{"compound": "NbRuCo", "system": "(11-20) slab, about 8 Å thick, with Cu for the outermost Co", "method": "DFT-HSE06", "D(E) averaged from about 0.2 eV below to about 0.2 eV above E_F [states/eV per atom]": 0.601}
{"compound": "Mg3RuRh2Sn3", "space_group": "P-62m", "system": "neutral Mg interstitial, 27-atom cell, from the pure elements", "method": "DFT-HSE06", "remark": "doubtful: it includes the strain energy of another functional's geometry", "E_form [eV]": 1.48}
{"compound": "vacancy-ordered double perovskite Rb2ZrCl6(1 1 1) surface", "system": "11.7 Å film", "method": "DFT-HSE06", "theoretical VBM–CBM gap [eV]": 5.08}
{"compound": "Hf2ZrTiO8", "space_group": "P-42m", "system": "neutral Hf interstitial, 24-atom cell", "method": "PBEsol+DMFT", "max. long-lived d moment (PM state) [μB]": 0.073, "largest instantaneous d-electron local moment [μB]": 1.270}
{"compound": "GdVO4", "space_group": "I41/amd", "system": "As substituting for O, 1 in 24", "method": "PBEsol+SOC", "remark": "doubtful", "net spin magnetisation per cell [μB]": 42.68, "maximum local spin moment [μB]": 6.744, "magnitude of the largest atomic orbital magnetic moment [μB]": 0.025}
{"compound": "B3 MgSe", "system": "substitutional Cr on the Mg site (Cr_Mg), 1 in 27", "method": "PBEsol+DMFT", "max. long-lived d moment (PM state) [μB]": 3.918, "largest instantaneous d-electron local moment [μB]": 3.972}
{"compound": "Ti5As3", "space_group": "P6_3/mcm, No. 193", "system": "neutral As vacancy (V_As), 32-atom cell", "method": "HISS", "D(E) averaged from about 0.4 eV below to about 0.4 eV above E_F [states/eV per atom]": 0.510}
{"compound": "Rb3ScF6", "space_group": "Fm-3m", "method": "MS0", "formation energy per atom [eV atom⁻¹]": -3.34}
{"compound": "wolframite InTaO4", "space_group": "P2/c, No. 13", "system": "substitutional Sc on the In site (Sc_In), 1 in 4", "method": "DFT-PBEsol", "energy of substitution [eV]": -4.99}
{"compound": "FeZn3", "space_group": "I4/mmm, No. 139", "method": "DFT-HSE06", "theoretical VBM–CBM gap [eV]": 0.00}
{"compound": "Pt4S4Se3Te", "space_group": "Pm", "system": "neutral S-on-Pt antisite (site 2 of 4), 24-atom cell", "method": "HISS", "D(E) averaged from about 0.4 eV below to about 0.4 eV above E_F [states/eV per atom]": 0.055}
{"compound": "TlCrOsO6", "space_group": "P312", "method": "PBEsol+SOC", "maximum local spin moment [μB]": 1.884, "magnitude of the largest atomic orbital magnetic moment [μB]": 0.063}
{"compound": "NaBH4(0 0 1) surface", "space_group": "P4_2/nmc, No. 137", "system": "11.6 Å film", "method": "DFT-HSE06", "surface energy σ [J/m^2]": 0.14}
{"compound": "AlB2-type HfB2", "space_group": "P6/mmm", "system": "Nb substituting for Hf, 1 in 8", "method": "TM", "energy of substitution [eV]": 0.86}
{"compound": "Sb2S3", "system": "neutral S vacancy (V_S) (site 2 of 3) in a sheet, 30-atom cell, S-rich", "method": "DFT-HSE06", "remark": "doubtful: it includes the strain energy of another functional's geometry", "E_form [eV]": 0.85}
{"compound": "Nb2Co3Zn2(0001) surface", "space_group": "R-3m, No. 166", "system": "6.3 Å film", "method": "BLYP", "E_vac − E_F [eV]": 3.46}
{"compound": "MgScZnIn", "space_group": "F-43m", "system": "(110) surface, 21.6 Å film", "method": "DFT-PBEsol", "E_vac − E_F [eV]": 4.17}
{"compound": "Ca2MgPt7P3", "space_group": "I-4m2, No. 119", "system": "neutral Pt vacancy (V_Pt) (site 2 of 4), 26-atom cell", "method": "DFT (LDA)", "D(E) averaged from about 0.4 eV below to about 0.4 eV above E_F [states/eV per atom]": 0.351}
{"compound": "BeZnS2", "system": "(010) film, about 7 Å thick ({110} on the underlying cubic axes)", "method": "DFT-r2SCAN", "ionization energy [eV]": 6.56}
{"compound": "Cu2ZnBr4", "space_group": "I-42m, No. 121", "method": "DFT-r2SCAN", "volume per atom [Å^3/atom]": 25.4}
{"compound": "Sc3PdGa2", "space_group": "P4/mmm, No. 123", "method": "SevenNet-l3i5 (machine-learned potential)", "second-order elastic constant C44 [GPa]": 19.43, "Poisson's ratio (Voigt–Reuss–Hill average)": 0.426, "aggregate compressional wave velocity V_P [km/s]": 4.138, "transverse elastic wave velocity in the polycrystal [km/s]": 1.488, "Debye temperature from elastic constants [K]": 189.3}
{"compound": "Ca3Mg4Sc", "space_group": "P4/mmm, No. 123", "system": "substitutional Na on the Ca site (Na_Ca) (next to 5 Ca, 8 Mg and 1 Sc), 1 in 12", "method": "DFT-r2SCAN", "D(E) averaged from about 0.4 eV below to about 0.4 eV above E_F [states/eV per atom]": 0.813}
{"compound": "PtAu3", "space_group": "Pmm2, No. 25", "system": "neutral C at an interstitial site (C_i), 32-atom cell, Pt-rich", "method": "DFT-HSE06", "remark": "doubtful: it includes the strain energy of another functional's geometry", "E_form [eV]": 2.59}
{"compound": "Sc3ZrCo8", "space_group": "R3m, No. 160", "system": "substitutional Cd on the Sc site (Cd_Sc) (next to 12 Co, 1 Sc and 3 Zr), 1 in 9", "method": "SevenNet-l3i5 (machine-learned potential)", "energy of substitution [eV]": 0.83}